First-principles data

| crystal | space group | system | method | result |
|---|---|---|---|---|
| orthorhombic Ge2SeS | Pmc21, #26 | - | strained cells' stresses (r2SCAN+rVV10) | longitudinal modulus used as AMSET input 59 GPa |
| Pt2TiO6 | P42/mnm | temperature: 300, mass of: Pt, mass: 54.9 | Boltzmann equation in r2SCAN+U, with Pt's mass set to 54.9 | κl,avg (300 K, BTE, r2SCAN+U, mass of one element modified) 31.94 W/(m·K); phonon thermal conductivity κph in the best heat-conducting direction at 300 K with the mass of one atomic species altered (Boltzmann transport, r2SCAN with a Hubbard U correction) 38.23 W/(m·K); κ_lat along the lowest-conductivity axis (T = 300 K, BTE, r²SCAN+U, mass of one atomic species changed) 28.80 W/(m·K); r²SCAN+U Boltzmann-transport phonon thermal conductivity anisotropy factor (maximum/minimum) at 300 K with one element's atomic mass altered 1.33; r2SCAN+U BTE mean phonon thermal conductivity κph at 300 K with no isotope disorder and the mass of one element substituted 32.34 W/(m·K); average phonon linewidth-to-frequency ratio at 300 K from the r2SCAN+U Boltzmann transport equation with the mass of one element modified 0.73 % |